Simulation summary

## orthorhombic LiGaO2 (Pmc21, no. 26)
HSE06 results
magnetization M: 0.00 Bohr magnetons per atom

## cubic Sb2O3 (Fd-3m, no. 227)
r2SCAN results
magnetization M: 0.00 Bohr magnetons per atom

## cubic Be3MoN4 (P-43m, no. 215)
HSE06 results
magnetization M: 0.00 Bohr magnetons per atom

## Zn2AuGaTe4 (I-42m)
r²SCAN+rVV10 results
magnetization M: 0.00 Bohr magnetons per atom

## tetragonal TbOs4B4 (P42/n, no. 86)
r²SCAN+rVV10 results
remark: 4f moments left out
magnetization M: 0.00 Bohr magnetons per atom

## Ca2CrRuO6 (P21/c)
r²SCAN+U results
magnetization M: 0.00 Bohr magnetons per atom

## tetragonal Mo4RuSi3 (I4/mcm, no. 140)
r2SCAN results
magnetization M: 0.13 Bohr magnetons per atom

## trigonal Ge2Te3 (P-31m, no. 162)
r²SCAN+rVV10 results
magnetization M: 0.00 Bohr magnetons per atom

## Li5SbO5 (C2/m)
r2SCAN results
magnetization M: 0.00 Bohr magnetons per atom

## orthorhombic Cd4OS3 (Pmn21, no. 31)
r2SCAN results
magnetization M: 0.00 Bohr magnetons per atom

## orthorhombic K3PtAu3 (Cmcm, no. 63)
r²SCAN+rVV10 results
magnetization M: 0.00 Bohr magnetons per atom

## orthorhombic NdTiNbO6 (Pna21, no. 33)
r²SCANh results
remark: 4f moments left out
magnetization M: 0.00 Bohr magnetons per atom

## orthorhombic PtGeS (Pmn21, no. 31)
r²SCAN+rVV10 results
magnetization M: 0.00 Bohr magnetons per atom

## BiGaO3 (Cmc21)
r2SCAN results
magnetization M: 0.00 Bohr magnetons per atom

## rhombohedral PbPtO3 (R-3, no. 148)
r²SCAN+rVV10 results
magnetization M: 0.00 Bohr magnetons per atom

## orthorhombic Cs3NaHf2O6 (Ima2, no. 46)
r2SCAN results
magnetization M: 0.00 Bohr magnetons per atom